{"formula": "BaPb3S2O10", "sg": "Cm, no. 8", "xc": "SevenNet-l3i5 (machine-learned potential)", "highest zone-centre vibration of the computed cell [cm⁻¹]": 1036, "energy of mixing from Pb2SO5 and Ba2SO5 in the C2/m structure [meV/atom]": -32.67}
{"formula": "α-gallium oxide", "sg": "R-3c, no. 167", "case": "(0001)-oriented surface, slab thickness = 4.5 Å", "xc": "r²SCAN", "ionization energy [eV]": 6.3}
{"formula": "ordered In1.5Ga0.5O3", "sg": "R3, no. 146", "case": "neutral Ga antisite on the In site (Ga_In) (site 2 of 3), supercell size: 40 atoms", "xc": "HSE06@PBE", "calculated widest gap near the Fermi level [eV]": 2.530, "calculated gap between filled and empty levels [eV]": 2.530}
{"formula": "Cd4Se3Te", "sg": "Cm", "xc": "PBEsol", "calculated widest gap near the Fermi level [eV]": 0.311, "calculated gap between filled and empty levels [eV]": 0.311}
{"formula": "dibarium nitride", "sg": "R-3m, no. 166", "case": "(11-20)-oriented surface, slab thickness = 7.9 Å", "xc": "r²SCAN", "remark": "doubtful", "density of states within about 0.2 eV of the Fermi level [states/eV per atom]": 0.336}
{"formula": "RuCuAl", "sg": "Fmmm, no. 69", "case": "neutral Ru antisite on the Cu site (Ru_Cu), 24-atom simulation cell, with respect to the elemental phases", "xc": "AM05", "remark": "doubtful: it includes the strain energy of another functional's geometry", "defect formation energy [eV]": 0.6}
{"formula": "FeB-type YNi", "sg": "Pnma, no. 62", "case": "(001)-oriented surface, slab thickness = 13.5 Å", "xc": "PBEsol", "remark": "doubtful: the k-mesh, or the interpolation on it, may be too coarse", "density of states within about 0.2 eV of the Fermi level [states/eV per atom]": 0.686}
{"formula": "LT-TiPtGe", "case": "(110)-oriented surface, slab thickness = 10.4 Å", "xc": "LDA", "surface energy [J/m2]": 2.3}
{"formula": "GaAl2PAs2", "sg": "P3m1", "case": "(11-20) surface, 7.9 Å film", "xc": "r2SCAN+D3(BJ)", "ionization energy [eV]": 5.6}
{"formula": "Cd8SeSTe6", "sg": "Cm", "xc": "Stillinger-Weber (force field)", "transverse speed of sound in a polycrystal [km/s]": 1.978, "elastic Debye temperature [K]": 207.1}
{"formula": "hafnium germanate", "sg": "Cmmm, no. 65", "case": "(100)-oriented surface, slab thickness = 6.5 Å", "xc": "vdW-DF2", "electron affinity [eV]": 6.6}
{"formula": "titanium aluminum carbide 312 MAX phase", "case": "B-for-C substitution (B_C), 8.33% B substitution", "xc": "PBE", "density of states within about 0.4 eV of the Fermi level [states/eV per atom]": 0.346}
{"formula": "scandium tantalate", "sg": "I-4m2, no. 119", "xc": "PBEsol", "elastic Debye temperature [K]": 427.6}
{"formula": "ordered Ge1.5Si1.5N4", "sg": "Pm, no. 6", "case": "Ce-for-Si substitution (Ce_Si) (site 2 of 3), 1 out of 6", "xc": "PBEsol", "lattice constant a [Å]": 8.083, "lattice constant b [Å]": 3.067, "lattice constant c [Å]": 7.965, "mean distance from the doped site to its 4 nearest neighbours [Å]": 2.110, "change in volume per atom [%]": 6.880}
{"formula": "TiRuNiAl", "sg": "P4mm, no. 99", "xc": "PBEsol", "density of states within about 0.2 eV of the Fermi level [states/eV per atom]": 0.370, "mean Fermi velocity [10⁵ m/s]": 3.709}
{"formula": "Ga3AsSb2", "sg": "I-4m2, no. 119", "case": "Se-for-As substitution (Se_As), 11.1% Se substitution", "xc": "PBEsol", "lattice constant a [Å]": 4.235, "lattice constant c [Å]": 17.88, "mean distance from the doped site to its 4 nearest neighbours [Å]": 2.620, "change in volume per atom [%]": 0.700}
{"formula": "Bi4SeTe5", "sg": "Pm", "xc": "PBE+D3(BJ)", "calculated band gap [eV]": 0.3}
{"formula": "tin nitride", "sg": "P31c, no. 159", "case": "neutral vacancy on the Sn sublattice (V_Sn) (site 2 of 2), N-rich environment, 28 atoms per supercell", "xc": "PBEsol", "defect formation energy [eV]": 9.0}
{"formula": "cubic rubidium hexabromostannate", "case": "(111)-oriented surface, slab thickness = 6.4 Å", "xc": "LDA", "electron affinity [eV]": 5.0}
{"formula": "β-Si3N4", "sg": "P63/m", "case": "(0001) surface, 5.8 Å film", "lab value": "Si3N4 (phase not stated): mean surface energy = 1.8 J/m² (clean powder surface)", "xc": "PET-OMat-S (machine-learned potential)", "surface energy [J/m2]": 2.6}
{"formula": "La2Zn6SnGe2", "sg": "Amm2, no. 38", "xc": "PBEsol", "density of states within about 0.4 eV of the Fermi level [states/eV per atom]": 0.196, "energy of mixing from La2Zn6Ge3 and La2Zn6Sn3 in the P-62m structure [meV/atom]": 8.413}
{"formula": "BiPd", "sg": "P63/mmc, no. 194", "case": "neutral vacancy on the Pd sublattice (V_Pd), Pd-rich environment, 32 atoms per supercell", "xc": "PET-OMAD-S (machine-learned potential)", "defect formation energy [eV]": 0.8}
{"formula": "ordered In0.5Ga0.5Se0.5Te0.5", "sg": "R3m, no. 160", "case": "Pb-for-Ga substitution (Pb_Ga), 14.3% Pb substitution", "xc": "PBE+D3(BJ)", "calculated gap between filled and empty levels [eV]": 0.000}
{"formula": "Ge2SeTe", "sg": "P21/m", "case": "sheet, 1 layer", "xc": "LDA", "ionization energy [eV]": 4.2}
{"formula": "TiMo3S8", "sg": "P-6m2", "case": "neutral S vacancy (site 4 of 4), 36-atom cell, from the pure elements", "xc": "PET-MAD-S 1.6 (machine-learned potential)", "remark": "doubtful: it includes the strain energy of another functional's geometry", "defect formation energy [eV]": 2.9}
{"formula": "SnPtS4", "sg": "C2/m", "case": "sheet, 2 layers", "xc": "PBE+D3(BJ)", "ionization energy [eV]": 6.1}
{"formula": "ordered KBr0.75Cl0.25", "sg": "Im-3m, no. 229", "xc": "PBEsol", "static permittivity": 11}
{"formula": "ordered W0.5Mo0.5Se2", "sg": "Cm, no. 8", "case": "freestanding sheet, 2-layer stack", "xc": "PBE0@PBE", "remark": "doubtful", "ionization energy [eV]": 5.6}
{"formula": "Fe2CoNi3", "sg": "C2", "case": "(100) surface, 8.1 Å film", "xc": "MEAM (force field)", "surface energy [J/m2]": 1.9}
{"formula": "CeIr2Si2", "sg": "Cmme, no. 67", "xc": "LDA", "lattice constant a [Å]": 5.789, "lattice constant b [Å]": 5.799, "lattice constant c [Å]": 9.770}
{"formula": "TaSnSe4", "sg": "P2/m, no. 10", "xc": "LDA", "energy of formation [eV/atom]": -0.5}
{"formula": "VSiC2", "sg": "R3m, no. 160", "case": "(11-20)-oriented surface, slab thickness = 6.2 Å", "xc": "PBE", "work function [eV]": 4.4}